Calculated properties

Crystal	Symmetry	System	Functional	Result
TiTaWAl	P4mm	-	WC	density of states N(E) averaged over approximately EF ± 0.2 eV 0.581 states/eV per atom; average Fermi velocity 2.808 10⁵ m/s
Na2AgInSe2	P-6m2	-	WC	density of states N(E) averaged over approximately EF ± 0.2 eV 0.146 states/eV per atom
IrRuCu2Al4	Cmm2	-	r2SCAN meta-GGA	density of states N(E) averaged over approximately EF ± 0.2 eV 0.319 states/eV per atom
Ru2SiP	P4/mmm	-	r2SCAN meta-GGA	density of states N(E) averaged over approximately EF ± 0.2 eV 0.492 states/eV per atom; direction-averaged Drude plasma frequency 6.222 eV; ωp (basal plane) 6.561 eV; c-axis Drude plasma frequency 5.482 eV; direction-averaged resistivity scaling figure of merit (ρ0λ) 9.421 10⁻¹⁶ Ω m²; bulk resistivity × MFP, basal plane 8.641 10⁻¹⁶ Ω m²
TaAu	Cmme, #67	at 5 GPa	HSE06 hybrid DFT	density of states N(E) averaged over approximately EF ± 0.2 eV 0.568 states/eV per atom; average Fermi velocity 5.617 10⁵ m/s
ZrTa2N	P4/nmm, #129	-	GGA-PBEsol	density of states N(E) averaged over approximately EF ± 0.2 eV 0.638 states/eV per atom
ScZrPd4Ga2	P-6m2	-	HSE06 hybrid DFT	density of states N(E) averaged over approximately EF ± 0.2 eV 0.558 states/eV per atom
ZrMo2SiC4	P3m1, #156	-1% biaxial strain in the (10-10) plane	TPSS	density of states N(E) averaged over approximately EF ± 0.2 eV 0.337 states/eV per atom
Ta2IrPtCu2Al2	P-4m2, #115	-	HISS	density of states N(E) averaged over approximately EF ± 0.2 eV 0.320 states/eV per atom
Rh2Au3	I4/mmm	-	SOGGA	density of states N(E) averaged over approximately EF ± 0.2 eV 1.268 states/eV per atom; degree of spin polarisation around EF -14.13 %; maximum spin magnetic moment on a single atom 0.452 μB
WV2C3	Cm, #8	-	BEEF-vdW	density of states N(E) averaged over approximately EF ± 0.2 eV 0.854 states/eV per atom
niobium gallium carbide MAX phase	-	-	DFT-LDA	density of states N(E) averaged over approximately EF ± 0.2 eV 0.440 states/eV per atom
Y2HfN	Immm, #71	on the lattice of Sc2HfN	v2-sregTM	density of states N(E) averaged over approximately EF ± 0.2 eV 0.880 states/eV per atom; average Fermi velocity 3.177 10⁵ m/s
SrZnIn2Sn	I4mm, #107	-	r²SCAN+rVV10	density of states N(E) averaged over approximately EF ± 0.2 eV 0.238 states/eV per atom
Ta4Cr	R-3m, #166	-	r2SCAN meta-GGA	density of states N(E) averaged over approximately EF ± 0.2 eV 1.064 states/eV per atom
Sr2AgGa3	Pmm2, #25	-	GGA-PBEsol	density of states N(E) averaged over approximately EF ± 0.2 eV 0.563 states/eV per atom; direction-averaged Drude plasma frequency 4.516 eV; direction-averaged resistivity scaling figure of merit (ρ0λ) 15.13 10⁻¹⁶ Ω m²
NbAu3	P4/nmm	-	DFT-LDA	density of states N(E) averaged over approximately EF ± 0.2 eV 0.756 states/eV per atom
ScPtNiGa	P-6m2	-	r²SCAN+SOC	density of states N(E) averaged over approximately EF ± 0.2 eV 0.623 states/eV per atom
RuRh4Ga5	P4/mmm	on the lattice of RuRh4Al5	LDA (VWN)	density of states N(E) averaged over approximately EF ± 0.2 eV 0.262 states/eV per atom
V4Pd	I4/mmm, #139	-	BLYP	density of states N(E) averaged over approximately EF ± 0.2 eV 1.292 states/eV per atom
ZrV5Ga2N2	Amm2, #38	-	vdW-DF3-opt1	density of states N(E) averaged over approximately EF ± 0.2 eV 0.826 states/eV per atom
Li2B	R-3m, #166	on the lattice of Mg2B	r2SCAN meta-GGA	density of states N(E) averaged over approximately EF ± 0.2 eV 0.248 states/eV per atom; direction-averaged Drude plasma frequency 4.941 eV; ωp (basal plane) 5.600 eV; c-axis Drude plasma frequency 3.245 eV; direction-averaged resistivity scaling figure of merit (ρ0λ) 15.53 10⁻¹⁶ Ω m²; bulk resistivity × MFP, basal plane 12.34 10⁻¹⁶ Ω m²
Pd5Zn	Cmmm	-	r2SCAN meta-GGA	density of states N(E) averaged over approximately EF ± 0.2 eV 0.985 states/eV per atom
LaAuZn2Al	Imm2, #44	-	AM05	density of states N(E) averaged over approximately EF ± 0.2 eV 0.621 states/eV per atom
nickel digermanide	Pnnm, #58	-	r²SCAN+rVV10	density of states N(E) averaged over approximately EF ± 0.2 eV 0.344 states/eV per atom
Ti5VNiPd	Pmm2, #25	+1.5% biaxial strain in the (100) plane	rVV10	density of states N(E) averaged over approximately EF ± 0.2 eV 1.193 states/eV per atom
SrAu2Ga	R-3m	-	SCAN	density of states N(E) averaged over approximately EF ± 0.2 eV 0.365 states/eV per atom; average Fermi velocity 9.400 10⁵ m/s
ZnPt2In	Pmm2	-	r2SCAN meta-GGA	density of states N(E) averaged over approximately EF ± 0.2 eV 0.254 states/eV per atom; average Fermi velocity 11.24 10⁵ m/s
As5P3	P3m1, #156	+2% uniaxial strain along [11-20]	HSE06+D3(BJ)	density of states N(E) averaged over approximately EF ± 0.2 eV 0.126 states/eV per atom; energy relative to the unstrained structure 3.633 meV per atom; longitudinal stress in uniaxial tension (+) or compression (−) 2.705 GPa
HfPt2Ga	P63/mmc, #194	+1.5% biaxial strain in the (11-20) plane	WC	density of states N(E) averaged over approximately EF ± 0.2 eV 0.429 states/eV per atom
Al3Pt	Pm-3m, #221	-	GGA-PBEsol	density of states N(E) averaged over approximately EF ± 0.2 eV 0.437 states/eV per atom; average Fermi velocity 6.768 10⁵ m/s
SnGe4	R3m	-0.8% uniaxial strain along [0001]	HSE06 hybrid DFT	density of states N(E) averaged over approximately EF ± 0.2 eV 0.021 states/eV per atom; energy relative to the unstrained structure 0.667 meV per atom; longitudinal stress in uniaxial tension (+) or compression (−) -1.068 GPa